Computed values

Q: What does Boltzmann equation in PET-MAD, on a structure that the potential relaxed and DFT didn't give for dolomite-type SrSn(BO3)2 (R-3) (temperature: 300)?
A: The proportion of lattice thermal conductivity due to interband phonon tunnelling at room temperature (Boltzmann transport, machine-learned interatomic potential) is 5 %, the relative contribution of four-phonon processes to the scattering of heat-carrying modes at room temperature, from the Boltzmann transport equation with a machine-learned potential is 9 % and the phonon MFP at 50% of cumulative κ_L at room temperature from the Boltzmann transport equation with an MLIP is 33.3 nm.